Simulation summary

- reaction Ru(Me-amd)2(CO)2* → Ru(Me-amd)(CO)2* + Me-amd* on Ru(0001), Me-amd: N,N'-dimethylacetamidinate: optB88-vdW//rev-vdW-DF2 (remark: the same calculation in rev-vdW-DF2 missed its lab check; DFT didn't follow the whole path) barrier height from the adsorbed reactant to the transition state 0.16 eV, transition-state energy referenced to the vapor-phase reactant -3.34 eV
- H-transfer step from adsorbed CH2NH to the Mo(321) surface, CH2NH* → CH2N* + H*: r2SCAN+rVV10//rev-vdW-DF2 (remark: the same calculation in rev-vdW-DF2 missed its lab check) barrier height from the adsorbed reactant to the transition state 0.96 eV, transition-state energy referenced to the vapor-phase reactant -2.01 eV